LAK + Landauer transport gives an fcc Cu bicrystal boundary of asymmetric tilt type, 70.5° about [110], plane pair (0 0 1)/(-2 2 1) (remark: the same calculation in r2SCAN missed its lab check; a lower structure may exist) a specific resistance of 0.125 fΩ m², a mean electron reflection probability (incident from the (0 0 1) grain) of 11.3 %, a mean electron reflection probability (incident from the (-2 2 1) grain) of 13.3 % and a Landauer conductance per area of 0.9830 ×10¹⁵ S/m². r2SCAN+rVV10 predicts that the reaction Si-O + H2O → Si-OH + H-O of one molecule with one Si-O bond in normal-density SiO2 continuous random network generated by bond switching (one site picked for a low-lying product, d(Si–O) = 1.64 Å, ∠Si–O–Si = 143°, attacked Si bound to 4 O, leaving O to 2 Si) (remark: this method missed its lab check on reaction energies; the glass is a bond-switching model) has a free energy of reaction (each gas at 1 bar, 25 °C) of -0.41 eV, a free energy of reaction (each gas at 1 bar, 400 °C) of 0.19 eV and a free energy of reaction (each gas at 1 bar, 900 °C) of 0.95 eV. r2SCAN molecular dynamics predicts that one impact of a neutral 5 eV H atom on fluorinated (-111)-oriented surface of monoclinic-phase HfO2 with fluorine at 18.3 atoms per square nanometre (incident along the normal, aimed at a point 0.1 Å from the highest Hf atom, on a line that passes 0.54 Å from F 1.8 Å above the top and 0.10 Å from Hf at the top, slab at 0 K, depths below the host's highest atom, negative above it) (remark: one trajectory, not a mean) has a distance from the projectile to its nearest atom (at 0.3 fs) of 2.81 Å, a distance from the projectile to its nearest atom (at 2.3 fs) of 2.20 Å, a distance from the projectile to its nearest atom (at 4.4 fs) of 1.60 Å, a distance from the projectile to its nearest atom (at 6.6 fs) of 1.05 Å, a distance from the projectile to its nearest atom (at 8.4 fs) of 0.77 Å and a distance from the projectile to its nearest atom (at 9.3 fs) of 0.83 Å. optB88-vdW//PBE0-D3(BJ) gives the gas-phase reaction HCHO → CO + H2 (remark: not checked against measurements) a reaction enthalpy at 298 K of 12.4 kJ/mol. r2SCAN+rVV10//rev-vdW-DF2 predicts that SiClCH3(a) → CH3(a) + SiCl(a) on the nickel (111) surface (remark: not checked against measurements) has a reaction energy (each species adsorbed separately) of 0.15 eV. PBE0-D3(BJ)//ωB97X-D3(BJ) predicts that dissociative ionization of gas-phase OAc by electron impact to give CH3CO⁺ + O + 2e⁻ (parent molecule: the neutral radical of the acetato ligand) (remark: not checked against measurements) has a thermochemical threshold energy at 0 K of 11.55 eV. hybrid DFT (HSE06) predicts that vanadium at the silicon position in beta-Si3N4 (spin-polarized, total moment 0 μB at charge state +1 and 1 μB at charge state 0) (remark: such values missed their lab check) has a relaxation energy (charge +1, from the geometry of charge 0) of 0.70 eV, a Huang Rhys factor (charge +1, from the geometry of charge 0) of 7.4, an effective phonon energy (charge +1, along the +1/0 configuration coordinate) of 84 meV, a relaxation energy (charge 0, from the geometry of charge +1) of 0.72 eV, a Huang Rhys factor (charge 0, from the geometry of charge +1) of 7.7 and an effective phonon energy (charge 0, along the +1/0 configuration coordinate) of 85 meV. B3LYP-D4/C-PCM gives the first intermediate in the aqueous cleavage of the Si-O bond of Si(OH)2F-OH by HF with H3O⁺ (3 further explicit waters, etchant at 1 mol/L, its parts already together, associative path; at this point: adduct) a Si-O distance (bond to the leaving group) of 1.697 Å. ωB97M(2) with measured sublimation enthalpies gives the reaction Ru(CH2CHCH2)2(cod)(g) + 7 N2H4(g) → Ru(s) + 14 HCN(g) + 18 H2(g) (cod: 1,5-cyclooctadiene) (remark: the same calculation in ωB97M-V missed its lab check) a reaction enthalpy at 298 K of 11.01 eV. r2SCAN on r2SCAN+rVV10 geometries predicts that a C atom (in CH3; bonded to 3 H, and to 3 Co of the surface; one of 2 alike) of reacted AlMe3 (split into CH3Al (on Co) and 2 × CH3 (on Co)) on bare Co(0001) (coverage 1.19 per nm²) (remark: other products may be lower) has a Bader charge of C (ground state) of -0.44 e, a Bader charge of C (with the core hole, counting its charge) of -1.24 e, an adsorbate's gain of Bader electrons with the core hole (which overstates the charge transfer) of 0.66 and a range of the initial-state C 1s shifts over the like atoms (highest less lowest) of 0.06 eV. DFT (r2SCAN) gives an O atom (bonded to 3 In and 1 Zn; 3.35 Å from the defect) at an O vacancy (charge +2; the missing O was bonded to 3 In and 1 Zn; nearest metals Zn at 2.1 Å, In at 2.2 Å, In at 2.5 Å, In at 2.7 Å and Zn at 3.4 Å) in amorphous indium zinc oxide with an atomic In:Zn ratio of 1:1 (remark: not checked against measurements; a learned potential made the glass; without the cell's charged background, about 0.2 eV higher per unit of positive charge; with the core hole its sign may differ) an initial-state O 1s binding-energy shift (relative to its element's mean in the defect-free film) of -0.24 eV and an initial-state O 1s binding-energy shift (relative to the same atom without the defect) of -0.03 eV. DFT-LDA gives tetragonal (P42/nmc) HfO2 with La on 12.5% of the cation sites and Mo on 6.25% of the cation sites (stress-free, one quasi-random Hf26La4Mo2O64 cell) (remark: the same calculation in r2SCAN+rVV10 missed its lab check; the tetragonal cell is distorted, and is tetragonal only on average) an energy relative to the polar Pca21 phase of -19.0 meV per formula unit. DFT (r2SCAN) gives an In atom (bonded to 4 O and 1 H; to 5 O without the defect; 2.21 Å from the defect) at an O vacancy holding one H (charge +1; as H on metal; the missing O was bonded to 1 In, 1 Ga and 2 Zn; nearest metals Zn at 2.0 Å, Zn at 2.0 Å, In at 2.2 Å, Ga at 2.5 Å and Zn at 3.4 Å) in amorphous phase of In-Ga-Zn-O with 1:1:2 cation stoichiometry (remark: such values missed their lab check, which had only other elements; a learned potential made the glass) a quadrupole coupling C_Q of ¹¹⁵In of 224 MHz and a field-gradient asymmetry η of 0.13. DFT (r2SCAN) gives 7.6×10²⁰ cm⁻³ Ge-doped SiC (polytype 3C, F-43m, Si-site dopant fraction 1.56%) (periodic dopants in the neutral charge state, lattice vectors of the r2SCAN-relaxed undoped host, spin-orbit effects omitted) (remark: the same calculation in HSE06 missed its lab check) a calculated change in the band gap on doping (between the host-like band edges) of 0.004 eV. PBE0-D3(BJ) predicts that gaseous B(OSiMe3)3 has a B-O distance (centre to ligand) of 1.364 Å, an intrinsic atomic orbital charge on the central B of 0.67 e and a Bader charge on the central B of 2.40 e. r2SCAN+rVV10 predicts that the band of the antisymmetric deformation of CH3 bonded to Si (6 modes per cell) at the reacting site after the step O-H* + SiMe3(NMe2) → O-SiMe3* + HNMe2 on hydroxylated (-111) surface of monoclinic ZrO2 with 4.5 bridging OH groups per nm² (simulation cell of 1.3 nm²) (remark: such values missed their lab check in r2SCAN+rVV10; the product may have lower forms) has a harmonic wavenumber (intensity-weighted mean) of 1445 cm-1 and a harmonic wavenumber with D in place of H of 1042 cm-1. LAK on r2SCAN geometries predicts that an In atom (bonded to 6 O; 2.85 Å from the defect) at interstitial H (charge -1; as a hydroxyl; nearest metals In at 2.6 Å, Zn at 2.6 Å, In at 2.7 Å, Zn at 2.7 Å and In at 2.8 Å) in amorphous phase of In-Ga-Zn-O with 5:1:6 cation stoichiometry (remark: such values missed their lab check, which had only other elements; a learned potential made the glass; the structure isn't a minimum in HSE06; it may ionize in a larger cell; metals trap two of the electrons, and in HSE06 such forms are almost never as stable as charge +1) has a quadrupole coupling C_Q of ¹¹⁵In of -188 MHz. r2SCAN-D4//ωB97X-D3(BJ) predicts that the gas-phase dissociation ZrCpMe → ZrMe + Cp (remark: not checked against measurements; a ground state's spin is unsure) has a bond dissociation energy at 0 K of 4.47 eV. RPBE ΔSCF on r2SCAN+rVV10 geometries gives a C atom (in C2H6Al; bonded to 3 H and Al) of reacted AlMe2Cl (split into C2H6Al (on W) and Cl (on W)) on bare W(110) slab (θ = 0.88 nm⁻²) (remark: not checked against measurements; other products may be lower) a core-level C 1s binding-energy shift (relative to C bonded to 3 H and Al in gaseous AlMe2Cl, after adding the adsorbate-free surface's work function) of -1.88 eV. r2SCAN+rVV10 gives a Ta atom (bonded to 5 N, and to O of the surface) of intact adsorbed Ta(NMe2)5 on OH/H-terminated Si(100)-(2×1) (one of each per dimer, all OH on the same side of the dimer row) (θ = 0.85 nm⁻²) a shortest bond length Ta-N of 1.98 Å, a longest bond length Ta-N of 2.14 Å, a bond length Ta-O (to the surface) of 2.55 Å and a height above the adsorbate-free surface's top heavy atom of 2.6 Å. transition-state theory on HSE06-D3(BJ)//r2SCAN+rVV10 gives the reaction N2(g) → N2* (addition to dangling bonds; one N atom bonds to each site) at an atom of a step's edge and a top atom bonded to it (bare Si and bare C) on otherwise H-covered 4H-SiC(000-1) with bilayer steps (2.62 nm² cell) (remark: r2SCAN+rVV10 missed its lab check on barriers) a log10 of the rate of crossing the barrier in s⁻¹ (from the gas at 1 Torr, per free site, 1100 °C) of -2.2, a log10 of the rate of crossing the barrier in s⁻¹ (from the gas at 1 Torr, per free site, 1350 °C) of -1.5 and a log10 of the rate of crossing the barrier in s⁻¹ (from the gas at 1 Torr, per free site, 1600 °C) of -1.0. hybrid DFT (HSE06) gives interstitial H in amorphous In-Ga-Zn-O with an In:Ga:Zn atomic ratio of 1:1:4 (remark: a learned potential made the glass; not checked against measurements; the RPA puts such levels lower in energy) a standard deviation over samples of the transition level (+1/-1, between each charge's most stable site, counting only the hydride at -1) of 0.16 eV. DFT (r2SCAN) gives tin at the antimony position (SnSb) in cubic AlSb (F-43m, #216) (q = -1) an on-site force constant of Sn (in any direction) of 9.6 eV/Å². harmonic transition-state theory on RPBE//rev-vdW-DF2 predicts that the elementary step SiI2N(CH3)2* + * → N(CH3)2* + SiI2* on tetragonal WSi2(112) with Si termination (remark: a pose with a barely broken bond is lower) has a log10 of the backward rate constant in s⁻¹ (300 °C, per site at unit coverages) of 7.2. RPBE + defect scattering theory gives C substituting for V in an off-center position in hexagonal VSi2 (P6222, #180) (remark: not checked against measurements; only the initial slope, as a whole at.% may add far less) a residual resistivity in the dilute limit (averaged over directions) of 65.0 μΩ cm per at.%. DFT (r2SCAN) gives oxygen on the arsenic sublattice at the As-core 90° Shockley partial dislocation in cubic GaAs (F-43m, #216) (Burgers vector 1/6⟨112⟩, line along ⟨110⟩, glide plane (111), core structure: glide set, with the double-period reconstruction, one defect per 16.0 Å of line) (remark: this method missed its lab check in Si; includes the potential of a charged line, which depends on the cell) a binding energy to the dislocation (positive if they attract, Fermi level 0.2 eV above the valence band) of 1.54 eV and a binding energy to the dislocation (positive if they attract, Fermi level 0.82 eV above the valence band) of 2.84 eV. ωB97M-V//ωB97X-D3(BJ) gives the gas-phase dissociation YMe3⁺ → YMe2⁺ + CH3 (remark: not checked against measurements) a dissociation energy at 0 K of 0.73 eV. B2GP-PLYP-D3(BJ)//ωB97X-D3(BJ) predicts that the gas-phase dissociative ionization e⁻ + AlH(OiPr) → Al(OiPr) + H⁺ + 2 e⁻ (remark: not checked against measurements) has a thermochemical threshold energy at 0 K of 14.99 eV. rev-vdW-DF2 predicts that Cu(dmap) adsorbed on Al-terminated θ-CuAl2(001) (dmap: 1-dimethylamino-2-propoxide) (remark: this method missed its lab check) has a formation energy (against Cu(s), CH4(g), H2O(g), NH3(g) and H2(g)) of 2.63 eV. LAK on r2SCAN geometries predicts that an O atom (bonded to 1 In and 2 Ga; 3.78 Å from the defect) at an O vacancy holding two H (charge 0; as two H on metals; the missing O was bonded to 3 In; nearest metals In at 2.0 Å, In at 2.2 Å, In at 2.3 Å, Ga at 3.0 Å and Zn at 3.1 Å) in amorphous phase of In-Ga-Zn-O with 4:2:3 cation stoichiometry (remark: such values missed their lab check; a learned potential made the glass) has a quadrupole coupling C_Q of ¹⁷O of 4.75 MHz. a collision-limit estimate on ωB97M(2)//PBE0-D3(BJ) predicts that the gas-phase reaction Cr(OAc)3 → Cr(OAc)2 + OAc (remark: not checked against measurements) has a log10 of an upper bound on the high-pressure rate constant in s⁻¹ (200 °C) of -19.8, a log10 of an upper bound on the high-pressure rate constant in s⁻¹ (300 °C) of -12.9 and a log10 of an upper bound on the high-pressure rate constant in s⁻¹ (400 °C) of -8.1. ωB97M-V/SMD//B3LYP-D4 gives the aqueous-phase reaction of H3PO4 with SiH(SiH3)2-SiH3 (Si cluster model) that breaks the Si-Si bond (3 extra explicit H2O, [etchant] = 1 M, direct route, no adduct) (remark: this method missed its lab check) a gas-phase electronic part of the Gibbs energy barrier at 25 °C of 54.9 kJ/mol, a continuum solvation part of the Gibbs energy barrier at 25 °C of 33.5 kJ/mol, a zero-point part of the Gibbs energy barrier at 25 °C of -1.4 kJ/mol, a thermal enthalpy part of the Gibbs energy barrier at 25 °C of -3.1 kJ/mol and an entropic (-TΔS) part of the Gibbs energy barrier at 25 °C of 62.4 kJ/mol.